Calculated properties

When unstrained CoPd (phase not stated) is measured, the ordered moment is 2 μB (for Co, neutron diffraction). When CoPd in P-6m2 (+2.4% uniaxial strain along [11-20]) is calculated with DFT-PBEsol, the DOS near EF (about ±0.2 eV) is 1.048 states/eV per atom, the average Fermi velocity is 3.239 10⁵ m/s, the spin polarization near the Fermi level is -73.81 %, the largest local magnetic moment (spin contribution) is 1.919 μB, the E(ε) − E(0) is 4.950 meV atom⁻¹ and the axial stress under uniaxial loading (tensile positive) is 4.939 GPa.